Simulation summary

Q: What does r2SCAN+rVV10 give for RbCeCl5 (C2/c)?
A: The energy offset between the first and second valence bands is 0.00 eV.

Task: estimate the r2SCAN+rVV10 shifted to the HSE06 gap result for KLaSiTe4 (P21).
Answer: RI (λ = 589 nm, ⊥ ab plane) 2.79, refractive index along the a axis at 589 nm 3.08 and index of refraction along b at a wavelength of 589 nm 3.13

Task: estimate the r2SCAN+SOC result for GaAlSb2 (P-4m2).
Answer: split-off energy Δ_so 0.68 eV, valence-band spin splitting 0.00 meV, spin splitting Δ_CB 7 meV and CB spin-splitting coefficient α 0.39 eV Å

Q: What does r2SCAN+rVV10 give for Ba2ZnSbN (P21/m)?
A: The Pugh's ratio B/G is 1.79, the longitudinal speed of sound is 3.75 km/s, the transverse acoustic velocity is 2.13 km/s, the average sound velocity is 2.36 km/s, the Debye temperature is 231 K and the minimum lattice thermal conductivity κ_min is 0.48 W m-1 K-1.

Task: estimate the HSE result for Ag3Mn2Br8 (C2/m).
Answer: theoretical band gap E_g 0.00 eV

Q: What does r²SCAN give for potassium hexahydridoplatinate (Fm-3m)?
A: The principal EFG component V_zz at the K site is 0.00 ×10²¹ V/m², the principal EFG component V_zz at the Pt site is 0.00 ×10²¹ V/m², the principal EFG component V_zz at the H site is 1.28 ×10²¹ V/m², the EFG asymmetry (H) is 0.00, the H quadrupolar coupling constant C_Q (absolute value) is 0.088 MHz and the highest H NQR frequency is 0.066 MHz.

Q: What does r²SCAN give for SrAg2VS4 (I222)?
A: The volume per atom is 22.2 Å³/atom.

Q: What does r2SCAN+rVV10 give for Pu2AsCl2 (P-3m1)?
A: The J_s is 0.94 T and the spin polarization P at the Fermi energy is 100 %.

Task: estimate the r²SCAN result for Ba8In2Ga (C2/m).
Answer: second-order elastic constant C46 0.3 GPa

Q: What does r2SCAN+U give for Ba2AgPuO6 (C2/m)?
A: The principal EFG component V_zz at the Ag site is -1.41 ×10²¹ V/m², the EFG asymmetry (Ag) is 0.92, the principal EFG component V_zz at the Ba site is -5.87 ×10²¹ V/m², the EFG asymmetry (Ba) is 0.76, the Ba quadrupolar coupling constant C_Q (absolute value) is 33.5 MHz and the highest Ba NQR frequency is 18.3 MHz.

Q: What does r²SCAN give for La12Zn5In (Immm)?
A: The principal EFG component V_zz at the In site is -6.50 ×10²¹ V/m², the EFG asymmetry (In) is 0.73, the In quadrupolar coupling constant C_Q (absolute value) is 121 MHz and the highest In NQR frequency is 19.3 MHz.

Q: What does r²SCAN give for Mg2PtZn (I-4m2)?
A: The CIELAB lightness L* is 83, the CIELAB a* is 0.00, the color parameter b* is 6 and the chroma C* is 6.

Q: What does r2SCAN+U give for spinel CoFe2O4 (Fd-3m)?
A: The highest O NQR frequency is 0.454 MHz.

Q: What does r²SCAN give for LaMg5In7 (Imm2)?
A: The average La Bader charge is 1.36 e, the average Mg Bader charge is 1.42 e and the average In Bader charge is -1.21 e.

Task: estimate the r²SCAN result for Mg2PtIrO8 (Cmmm).
Answer: second-order elastic constant C44 58.7 GPa, second-order elastic constant C55 110 GPa and second-order elastic constant C66 21.9 GPa

Task: estimate the r²SCAN result for Sc2MgPd9 (P4/mmm).
Answer: interband ε_2 averaged over 800–2500 nm 20

Task: estimate the r²SCAN result for Mn5B6 (Cmmm).
Answer: E_form -0.42 eV per atom

Task: estimate the r2SCAN+rVV10 result for C3H4F3NO (P21/c).
Answer: principal EFG component V_zz at the O site -13.7 ×10²¹ V/m², EFG asymmetry (O) 0.37, O quadrupolar coupling constant C_Q (absolute value) 8.49 MHz, highest O NQR frequency 2.48 MHz, principal EFG component V_zz at the N site -6.87 ×10²¹ V/m² and EFG asymmetry (N) 0.58

Q: What does r²SCAN give for NiZn3 (Pm-3m)?
A: The principal EFG component V_zz at the Ni site is 0.00 ×10²¹ V/m², the principal EFG component V_zz at the Zn site is 2.31 ×10²¹ V/m², the EFG asymmetry (Zn) is 0.00, the Zn quadrupolar coupling constant C_Q (absolute value) is 6.83 MHz and the highest Zn NQR frequency is 2.05 MHz.

Q: What does r2SCAN+rVV10 give for PdAlTe2 (R3m)?
A: The shortest Pd–Al distance is 2.58 Å and the shortest Pd–Te distance is 2.67 Å.

Q: What does HSE give for Ce2CrIrP2O2 (P-4m2)?
A: The theoretical band gap E_g is 0.00 eV.

Q: What does r2SCAN+rVV10 shifted to the HSE06 gap give for BaMg2Sb2 (I4/mmm)?
A: The RI at 589 nm (polarization ⊥ c) is 3.60 and the refractive index along the c axis at 589 nm is 4.95.

Task: estimate the r²SCAN result for CaTa6C3S6 (C2/m).
Answer: interband part of Im ε(ω) at a photon energy of 3 eV 9.6 and interband part of Im ε(ω) at a photon energy of 5 eV 10

Task: estimate the HSE result for K4PaPu3S8 (R-3m).
Answer: theoretical bandgap E_g for a single spin orientation 3.87 eV

Q: What does r2SCAN shifted to the HSE06 gap give for CuMnGaSe3 (Cm)?
A: The index of refraction along b at a wavelength of 589 nm is 2.72, the index of refraction at 589 nm approximately perpendicular to the bc-plane is 3.11 and the refractive index at 6° from [001] at a wavelength of 589 nm is 3.21.

Q: What does r2SCAN+rVV10 give for AgTi2Te4 (P-1)?
A: The modulus of rigidity (G) is 22.0 GPa, the Young's modulus (Y) is 57.0 GPa, the negative ratio of transverse to axial strain is 0.30, the density ρ is 6.54 g cm⁻³, the bulk modulus of elasticity is 46.1 GPa and the Ranganathan–Ostoja-Starzewski anisotropy index is 0.60.

Task: estimate the r²SCAN result for ZrTa5C6 (C2/m).
Answer: principal EFG component V_zz at the Zr site -0.56 ×10²¹ V/m², EFG asymmetry (Zr) 0.39, Zr quadrupolar coupling constant C_Q (absolute value) 2.38 MHz and highest Zr NQR frequency 0.695 MHz

Task: estimate the r2SCAN+U result for K2PuO2Cl4 (C2/m).
Answer: E_form -2.23 eV per atom

Task: estimate the HSE result for YTe2 (C2/m).
Answer: theoretical band gap E_g 0.00 eV

Task: estimate the r²SCAN result for ZrTa4 (I4/m).
Answer: volume per atom 19.0 Å³/atom

Task: estimate the r2SCAN+rVV10 result for C9H15NO3 (P21).
Answer: m_h* (∥ b) 9.5 m_0 and hole eff. mass (a direction) 36 m_0

Q: What does r²SCAN give for CrMnRhGe (F-43m)?
A: The net magnetic moment μ is 0.39 μ_B/atom.